Calculated properties

[PBEsol] InAuNiSn [P3m1]: phonon-limited resistivity at 300 K = 8 μΩ cm
[r2SCAN] Hf3TiN4 [Pmmm]: phonon-limited resistivity at 300 K = 23 μΩ cm
[PBEsol] Al7AuLa2 [P4mm, tetragonal]: phonon-limited resistivity at 300 K = 40 μΩ cm
[PBEsol] MgSrZn2 [R-3m, rhombohedral]: phonon-limited resistivity at 300 K = 20 μΩ cm
[PBEsol] NbMo2Al [Ama2]: phonon-limited resistivity at 300 K = 85 μΩ cm
[PBEsol] La2ScY [Pmmm, orthorhombic] (remark: doubtful: it relaxed to a cell whose proportions differ from the given one's by over 8%): phonon-limited resistivity at 300 K = 43 μΩ cm
[r2SCAN] Pt3Rh [P63/mmc, hexagonal]: phonon-limited resistivity at 300 K = 28 μΩ cm
[r2SCAN] Ba2Rh2Zn [Immm, orthorhombic]: phonon-limited resistivity at 300 K = 28 μΩ cm
[r2SCAN] Al2CoIr [Fm-3m, cubic]: phonon-limited resistivity at 300 K = 4 μΩ cm
[r2SCAN] Ta2NbRu [Fm-3m]: phonon-limited resistivity at 300 K = 10 μΩ cm
[PBEsol] LaZnCu4 [F-43m]: phonon-limited resistivity at 300 K = 32 μΩ cm
[PBEsol] C2N3Nb2W3 [P3m1, trigonal]: phonon-limited resistivity at 300 K = 30 μΩ cm